Computed values

Y2Mg3Au9 (space group C222) | DFT-r2SCAN | unscreened free-electron (Drude) plasma energy 4.50 eV | smallest principal Drude plasma energy ħω_p 4.28 eV | plasmonic quality factor −ε_1/ε_2 at 633 nm 0.37 | total solar absorptance of an opaque surface 34 % | luminous transmittance of a 10 nm thick film 26 % | width of the hyperbolic region 0.00 eV
Al3Pd2Ru (space group P4/mmm) | DFT-r2SCAN | unscreened free-electron (Drude) plasma energy 5.73 eV | smallest principal Drude plasma energy ħω_p 3.97 eV | position of the lowest plasmon resonance 19.49 eV | plasmonic quality factor −ε_1/ε_2 at 633 nm 0.33 | total solar absorptance of an opaque surface 41 % | luminous transmittance of a 10 nm thick film 37 %
Ga4In2Zn3 (space group Fmmm) | DFT-r2SCAN | unscreened free-electron (Drude) plasma energy 8.27 eV | smallest principal Drude plasma energy ħω_p 7.97 eV | position of the lowest plasmon resonance 12.50 eV | plasmonic quality factor −ε_1/ε_2 at 633 nm 1.9 | total solar absorptance of an opaque surface 12 % | luminous transmittance of a 10 nm thick film 10 %
Pd12Sn3Ge (space group P4/mmm) | DFT-r2SCAN | unscreened free-electron (Drude) plasma energy 1.87 eV | smallest principal Drude plasma energy ħω_p 1.80 eV | plasmonic quality factor −ε_1/ε_2 at 633 nm 0.29 | total solar absorptance of an opaque surface 35 % | luminous transmittance of a 10 nm thick film 14 % | width of the hyperbolic region 0.00 eV
Y3Zn3Ga8 (space group Immm) | DFT-r2SCAN | unscreened free-electron (Drude) plasma energy 4.27 eV | smallest principal Drude plasma energy ħω_p 3.96 eV | position of the lowest plasmon resonance 14.17 eV | plasmonic quality factor −ε_1/ε_2 at 633 nm 0.03 | total solar absorptance of an opaque surface 36 % | luminous transmittance of a 10 nm thick film 15 %
Zn4Ag5Ba2 (space group C2/m) | DFT-r2SCAN | unscreened free-electron (Drude) plasma energy 3.29 eV | smallest principal Drude plasma energy ħω_p 2.67 eV | position of the lowest plasmon resonance 7.76 eV | plasmonic quality factor −ε_1/ε_2 at 633 nm 0.71 | total solar absorptance of an opaque surface 33 % | luminous transmittance of a 10 nm thick film 33 %
Sc5CP2 (space group Pbam) | DFT-r2SCAN | unscreened free-electron (Drude) plasma energy 2.21 eV | smallest principal Drude plasma energy ħω_p 1.57 eV | position of the lowest plasmon resonance 16.95 eV | total solar absorptance of an opaque surface 56 % | luminous transmittance of a 10 nm thick film 49 % | width of the hyperbolic region 0.00 eV
AlTi5Sb2 (space group I4/mcm) | DFT-r2SCAN | unscreened free-electron (Drude) plasma energy 2.44 eV | smallest principal Drude plasma energy ħω_p 1.78 eV | position of the lowest plasmon resonance 18.36 eV | total solar absorptance of an opaque surface 47 % | luminous transmittance of a 10 nm thick film 32 % | width of the hyperbolic region 0.00 eV
Ag4Au3Sn2 (space group C2/m) | DFT-r2SCAN | unscreened free-electron (Drude) plasma energy 6.68 eV | smallest principal Drude plasma energy ħω_p 5.97 eV | plasmonic quality factor −ε_1/ε_2 at 633 nm 1.3 | total solar absorptance of an opaque surface 22 % | luminous transmittance of a 10 nm thick film 28 % | width of the hyperbolic region 0.00 eV
ZnPd12Y4 (space group Im-3m) | DFT-r2SCAN | unscreened free-electron (Drude) plasma energy 3.14 eV | position of the lowest plasmon resonance 9.55 eV | total solar absorptance of an opaque surface 46 % | luminous transmittance of a 10 nm thick film 16 % | mean interband ε″ (800–2500 nm) 14
Zr2TaGe2 (space group P4/mbm) | DFT-r2SCAN | unscreened free-electron (Drude) plasma energy 3.49 eV | smallest principal Drude plasma energy ħω_p 3.26 eV | position of the lowest plasmon resonance 18.56 eV | total solar absorptance of an opaque surface 48 % | luminous transmittance of a 10 nm thick film 29 % | width of the hyperbolic region 0.00 eV
AuP2 (space group Cmmm) | DFT-r2SCAN | unscreened free-electron (Drude) plasma energy 6.16 eV | smallest principal Drude plasma energy ħω_p 4.17 eV | position of the lowest plasmon resonance 16.77 eV | plasmonic quality factor −ε_1/ε_2 at 633 nm 0.14 | total solar absorptance of an opaque surface 46 % | luminous transmittance of a 10 nm thick film 43 %
Lu (space group P6_3/mmc) | DFT-r2SCAN | unscreened free-electron (Drude) plasma energy 3.62 eV | smallest principal Drude plasma energy ħω_p 3.35 eV | position of the lowest plasmon resonance 13.21 eV | total solar absorptance of an opaque surface 48 % | luminous transmittance of a 10 nm thick film 24 % | width of the hyperbolic region 0.00 eV
RuSn6Bi2 (space group P-62m) | r2SCAN+rVV10 | unscreened free-electron (Drude) plasma energy 4.23 eV | smallest principal Drude plasma energy ħω_p 3.83 eV | position of the lowest plasmon resonance 14.89 eV | plasmonic quality factor −ε_1/ε_2 at 633 nm 0.22 | total solar absorptance of an opaque surface 32 % | luminous transmittance of a 10 nm thick film 14 %
Cu3Ag (space group C2/m) | DFT-r2SCAN | unscreened free-electron (Drude) plasma energy 7.98 eV | smallest principal Drude plasma energy ħω_p 7.66 eV | plasmonic quality factor −ε_1/ε_2 at 633 nm 1.7 | total solar absorptance of an opaque surface 19 % | luminous transmittance of a 10 nm thick film 43 % | width of the hyperbolic region 0.00 eV
Ru3ThC (space group Pm-3m) | DFT-r2SCAN | unscreened free-electron (Drude) plasma energy 4.79 eV | position of the lowest plasmon resonance 12.79 eV | total solar absorptance of an opaque surface 50 % | luminous transmittance of a 10 nm thick film 27 % | mean interband ε″ (800–2500 nm) 24
Ag3Zn7Ga (space group P3m1) | DFT-r2SCAN | unscreened free-electron (Drude) plasma energy 6.82 eV | smallest principal Drude plasma energy ħω_p 6.42 eV | position of the lowest plasmon resonance 10.76 eV | plasmonic quality factor −ε_1/ε_2 at 633 nm 1.1 | total solar absorptance of an opaque surface 19 % | luminous transmittance of a 10 nm thick film 15 %
In2Ni2Ca (space group C2/m) | DFT-r2SCAN | unscreened free-electron (Drude) plasma energy 4.30 eV | smallest principal Drude plasma energy ħω_p 3.22 eV | position of the lowest plasmon resonance 11.76 eV | plasmonic quality factor −ε_1/ε_2 at 633 nm 0.65 | total solar absorptance of an opaque surface 36 % | luminous transmittance of a 10 nm thick film 36 %
Sn5InCa2 (space group Pbam) | DFT-r2SCAN | unscreened free-electron (Drude) plasma energy 5.92 eV | smallest principal Drude plasma energy ħω_p 5.76 eV | position of the lowest plasmon resonance 12.82 eV | plasmonic quality factor −ε_1/ε_2 at 633 nm 1.4 | total solar absorptance of an opaque surface 18 % | luminous transmittance of a 10 nm thick film 18 %
InPt7Ca2P3 (space group I-4m2) | DFT-r2SCAN | unscreened free-electron (Drude) plasma energy 2.53 eV | smallest principal Drude plasma energy ħω_p 1.13 eV | position of the lowest plasmon resonance 14.34 eV | plasmonic quality factor −ε_1/ε_2 at 633 nm 0.08 | total solar absorptance of an opaque surface 44 % | luminous transmittance of a 10 nm thick film 26 %
GaIrRh6 (space group P4/mmm) | DFT-r2SCAN | unscreened free-electron (Drude) plasma energy 5.26 eV | smallest principal Drude plasma energy ħω_p 3.85 eV | plasmonic quality factor −ε_1/ε_2 at 633 nm 0.79 | total solar absorptance of an opaque surface 23 % | luminous transmittance of a 10 nm thick film 11 % | width of the hyperbolic region 0.00 eV
AlTa2ZrC2 (space group P6_3/mmc) | DFT-r2SCAN | unscreened free-electron (Drude) plasma energy 3.84 eV | smallest principal Drude plasma energy ħω_p 2.25 eV | position of the lowest plasmon resonance 21.36 eV | total solar absorptance of an opaque surface 47 % | luminous transmittance of a 10 nm thick film 24 % | width of the hyperbolic region 0.02 eV
PtRh3V12 (space group Pmmm) | DFT-r2SCAN | unscreened free-electron (Drude) plasma energy 3.42 eV | smallest principal Drude plasma energy ħω_p 3.33 eV | position of the lowest plasmon resonance 10.87 eV | plasmonic quality factor −ε_1/ε_2 at 633 nm 0.32 | total solar absorptance of an opaque surface 32 % | luminous transmittance of a 10 nm thick film 12 %
SnMoHf2 (space group P4/mmm) | DFT-r2SCAN | unscreened free-electron (Drude) plasma energy 3.76 eV | smallest principal Drude plasma energy ħω_p 3.57 eV | position of the lowest plasmon resonance 14.14 eV | total solar absorptance of an opaque surface 46 % | luminous transmittance of a 10 nm thick film 20 % | width of the hyperbolic region 0.00 eV